| Compound | Space group | Method | Density of states N(E) averaged over approximately E$_F$ ± 0.2 eV [states/eV per atom] |
|---|---|---|---|
| CoNb$_5$Ta$_4$ | P4/mmm | r2SCAN | 1.189 |